NbTe2 in Fmm2; r²SCAN+rVV10; principal EFG component Vzz at the Nb site: -7.66 ×10²¹ V/m²; EFG asymmetry (Nb): 0.01; absolute value of eQV_zz/h at the niobium nucleus: 59.3 MHz; highest ν_NQR(Nb): 9.88 MHz; principal EFG component Vzz at the Te site: -11.1 ×10²¹ V/m²; EFG asymmetry (Te): 0.02
CuY6Br10 in P-1, No. 2; r²SCAN+rVV10; principal EFG component Vzz at the Cu site: -0.80 ×10²¹ V/m²; EFG asymmetry (Cu): 0.71; absolute value of eQV_zz/h at the copper nucleus: 4.25 MHz; highest ν_NQR(Cu): 2.30 MHz
HfScPTe in R3m, No. 160; r2SCAN meta-GGA; centroid of the occupied Te 5s PDOS (EF = 0): -12.55 eV; Te 5p orbital occupancy per atom: 4.5; centroid of the occupied Te 5p PDOS (EF = 0): -4.17 eV
Na6Ge2Se7 in C2/c; r²SCAN+rVV10; ΔE_hull: 0.0 meV atom⁻¹; cohesive energy of the solid: 3.24 eV atom⁻¹; mass per unit volume: 3.59 g/cm³